Simulation summary

At the LAK level, Sn3Si2Ge4C3 (space group Cm) (remark: doubtful: it includes the strain energy of another functional's geometry) shows a formation energy referenced to the R3m phases of SnGe2C and SnSi2C of -28.84 meV atom⁻¹.